DFT results

r²SCAN gives the (001) surface of nickel(II) tungstate (NiWO4) (space group P21/c) (slab thickness = 10.0 Å) a maximum site-projected spin moment of 1.662 Bohr magnetons.